Simulation summary

Task: estimate the r²SCAN+rVV10 result for Ca₃MgNi₂ in C2/m, No. 12.
Answer: unscreened Drude ħω_p 3.03 eV, lowest principal unscreened plasma frequency 2.72 eV, lowest plasmon energy 10.02 eV, −Re(ε)/Im(ε) at a wavelength of 633 nm 0.59, total solar absorptance of an opaque surface 37 % and luminous transmittance T_lum for a 10 nm thin film 44 %

Q: What does r2SCAN give for hexagonal FeNiGe?
A: The modulus of rigidity is 52.2 GPa, the modulus of elasticity is 142 GPa, the Poisson's coefficient ν is 0.36, the density ρ is 8.54 g cm⁻³, the incompressibility K is 170 GPa and the A^U is 1.1.